Formula	Space group	Functional	Remark	B0 [GPa]
nisbite (nickel diantimonide)	-	r2SCAN	-	96
VInBiF6	P3	MACE-MPA-0 (machine-learned potential)	doubtful: it relaxed to a cell whose proportions differ from the given one's by over 8%	33
BaRhGeSi2	I4mm	HSEsol	-	102
AgZrSe2	P-3m1, No. 164	optB88-vdW	-	72
MgTiCu2	Fm-3m, No. 225	PBEsol	-	113
YAgSe2	P2/m, No. 10	PBEsol	-	52
LiZrRhGe	F-43m, No. 216	PET-OMAD-S (machine-learned potential)	-	140
Ba2CaB2Te2Se4	P-1, No. 2	r2SCAN	-	27
Ba2TlVO6	I4/m	PBEsol	-	142
PtNiSi	P42/mmc	GAM	-	185
V2Fe	P-3m1, No. 164	PET-OMat-S (machine-learned potential)	-	197
Li12BiSb3	Pm-3m, No. 221	PBEsol	-	33